Y substituting for Hf in Hf2CSn [R-3m] (1 in 14) was studied in MS1 (remark: doubtful: it includes the strain energy of another functional's geometry), where its energy of substitution equals 0.10 eV.

Au4BiK8P2Sb [No. 44] was studied in hybrid DFT (HSE06), where its calculated band gap equals 1.52 eV.

A neutral Cl vacancy (8-fold site) in Y2NCl3 [Pbcn] (24-atom cell, from the pure elements) was studied in r2SCAN+rVV10 (remark: doubtful), where its E_form equals 4.86 eV.

A silicon atom occupying an arsenic lattice site (next to 4 Al) in Al2As3Ga [No. 186] (on 1 of 24 sublattice sites) was studied in DFT-PBEsol (remark: doubtful: the moment doesn't fit the electron count, so bands are partly filled on this k-mesh), where its total magnetic moment per cell equals 0.556 μB and its largest local magnetic moment (spin contribution) equals 0.096 μB.

Within DFT (r2SCAN), Sr2ZnGeN [P21/m] is found to have a density of states within about 0.2 eV of the Fermi energy of 0.521 states/eV per atom.

Within DFT (r2SCAN), LaYFe2CSi2 [Cm] is found to have an E_form of -0.54 eV atom⁻¹.

Within N12, CaIn4MgNi2(010) [No. 38] (film thickness 10.5 Å) (remark: doubtful: it includes the strain energy of another functional's geometry) is found to have a specific surface energy of 1.08 J/m2.

The (001) surface of IrAl3 [Cmcm] (4.2 Å film) was studied in MS-B86bl, where its work function equals 4.33 eV.

A zinc atom occupying an aluminum lattice site in Al3Nb4 [No. 65] (on 1 of 12 sublattice sites) was studied in SCAN+rVV10, where its density of states within about 0.4 eV of the Fermi energy equals 0.732 states/eV per atom.

Within DFT-PBEsol, Cs3In2KO8Sc2 [No. 12] is found to have a mh* (harmonic average over directions) of 0.894 mₑ and a ΔE_mix vs. P2/m K2ScInO4 and P2/m Cs2ScInO4 of 15.23 meV atom⁻¹.

Within HSE12s, Al6NiZn2(10-10) [No. 189] (film thickness 11.9 Å) is found to have a calculated band gap of 0.00 eV.

Pb8Se3Te5 [No. 10] was studied in DFT (r2SCAN), where its volume per atom equals 32.8 A^3/atom.